Calculated properties

transition-state theory on optB88-vdW//r²SCAN+rVV10 gives the reaction O-[C4H12NSi]* + Hf(NMe2)4 → O-Hf(NMe2)3* + [C4H12NSi]NMe2 (Hf(NMe2)4 = tetrakis(dimethylamido)hafnium) at a full inhibitor layer of bis(dimethylamino)dimethylsilane (bound by SiMe2(NMe2)2 + H* → SiC4H12N* + C2H7N; 2.0 per nm²), less one molecule per cell, on β-Si3N4(0001) with 6.0 OH and 6.0 NH per nm² (1.50 nm² cell, gas at 10 Pa) (remark: not checked against measurements; a structure isn't fully relaxed; an upper limit; from a constrained structure, not a true saddle; the slab has a lower form; the true top may be higher; with estimated vibrations) a log10 of the rate constant of the reaction from the adsorbed state in s⁻¹ (250 °C) of -8.6.
transition-state theory on optB88-vdW//r²SCAN+rVV10 gives the reaction [C2H3O2]* + AlMe3 → Me* + [C2H3O2]AlMe2* (AlMe3 = trimethylaluminium) at a full inhibitor layer of acetic acid (bound by AcOH + OH* → C2H3O2* + H2O; 5.4 per nm²) on amorphous Al2O3 with 7.2×10¹⁴ OH/cm² (surface cell area 1.11 nm², p = 10 Pa) (remark: not checked against measurements; from a constrained structure, not a true saddle; one patch of a glass that a learned potential made; the reference layer relaxed to a lower form; the slab has a lower form; with estimated vibrations) a log10 of the rate constant of the reaction from the adsorbed state in s⁻¹ (250 °C) of -7.5.
transition-state theory on rev-vdW-DF2//r²SCAN+rVV10 gives the reaction O-H* + SnCl4 → O-SnCl3* + HCl on dehydrated amorphous SiO2 with 1.4 free OH groups per nm² and strained, exposed Si atoms (surface cell area 1.45 nm², p = 10 Pa) (remark: this method missed its lab check on sticking probabilities; one patch of a glass that a learned potential made; the slab has a lower form; with estimated vibrations) a log10 of the rate constant of the reaction from the adsorbed state in s⁻¹ (250 °C) of 4.2.
transition-state theory on rev-vdW-DF2//r²SCAN+rVV10 gives the reaction O-[C4H12NSi]* + HfCp(NMe2)3 → O-Hf(C5H5)(NMe2)2* + [C4H12NSi]NMe2 (HfCp(NMe2)3 = (cyclopentadienyl)tris(dimethylamido)hafnium) at a full inhibitor layer of bis(dimethylamino)dimethylsilane (bound by SiMe2(NMe2)2 + H* → SiC4H12N* + C2H7N; 1.7 per nm²), less one molecule per cell, on amorphous HfO2 with 6.7×10¹⁴ OH/cm² (surface cell area 1.19 nm², p = 10 Pa) (remark: not checked against measurements; from a constrained structure, not a true saddle; one patch of a glass that a learned potential made; with estimated vibrations) a log10 of the rate constant of the reaction from the adsorbed state in s⁻¹ (250 °C) of -11.3.
transition-state theory on rev-vdW-DF2//r²SCAN+rVV10 predicts that the reaction Ru(chd)(CO)3 → C9H7O3Ru* + H* (by C-H scission, on the surface's metal atoms; Ru(chd)(CO)3 = tricarbonyl(1,3-cyclohexadiene)ruthenium) at a full inhibitor layer of butanethiol (bound by BuSH → C4H9S* + ½ H2; 5.6 per nm²), less one molecule per cell, on bare TiN(100) (1.78 nm² cell, gas at 10 Pa) (remark: not checked against measurements; from a constrained structure, not a true saddle; the reference layer relaxed to a lower form; with estimated vibrations) has a log10 of the rate constant of the reaction from the adsorbed state in s⁻¹ (250 °C) of -17.8.
transition-state theory on optB88-vdW//r²SCAN+rVV10 gives the reaction SiH3(nBu) → C4H11Si* + H* (by C-H scission; SiH3(nBu) = butylsilane) on W(110) (clean surface) (surface cell area 1.13 nm², p = 10 Pa) (remark: r2SCAN+rVV10 missed its lab check on sticking probabilities; a lower path may exist; with estimated vibrations) a log10 of the rate constant of the reaction from the adsorbed state in s⁻¹ (250 °C) of 4.9.
transition-state theory on optB88-vdW//r²SCAN+rVV10 gives the reaction Ru(tmm)(CO)3 → C7H5O3Ru* + H* (by C-H scission; Ru(tmm)(CO)3 = tricarbonyl(trimethylenemethane)ruthenium) at a full inhibitor layer of butanal (bound by butanal → C4H7O* + ½ H2; 3.8 per nm²), less one molecule per cell, on bare Ru(0001) (1.57 nm² cell, gas at 10 Pa) (remark: not checked against measurements; an unconfirmed saddle; the inhibitors move aside, over an unknown barrier; with estimated vibrations) a log10 of the rate constant of the reaction from the adsorbed state in s⁻¹ (250 °C) of 8.2.
transition-state theory on optB88-vdW//r²SCAN+rVV10 predicts that the reaction Ru(tmm)(CO)3 → C7H5O3Ru* + H* (by C-H scission; Ru(tmm)(CO)3 = tricarbonyl(trimethylenemethane)ruthenium) at a full inhibitor layer of butanethiol (bound by BuSH → C4H9S* + ½ H2; 5.9 per nm²) on Mo(110) (clean surface) (surface cell area 1.54 nm², p = 10 Pa) (remark: not checked against measurements; from a constrained structure, not a true saddle; the inhibitors move aside, over an unknown barrier; with estimated vibrations) has a log10 of the rate constant of the reaction from the adsorbed state in s⁻¹ (250 °C) of -25.1.